When BiAs2SbSe2Te4 (Pm) is calculated with LAK (remark: doubtful: it includes the strain energy of another functional's geometry), the E_mix (ref. Bi3SbSe2Te4 and As3SbSe2Te4, both R3m) is 13.48 meV atom⁻¹.